Simulation summary

The recoil ejection of HfF2 from the surface of fluorine-modified monoclinic HfO2(-111) (formerly bare, O substituted by 2 F, 10.7 per nm²) (recoil group: whole HfF2, direction: outward normal, Hf-F bonds to surface: 4, depth of group's Hf below highest atom: 1.63 Å, cell: 1.31 nm², temperature: 0 K) was studied in r2SCAN molecular dynamics (remark: not checked against measurements; may be off, as the trajectory didn't conserve energy well), where its outward kinetic energy left to the HfF4 once it has escaped (estimated after a recoil of 10.88 eV) equals 2.48 eV.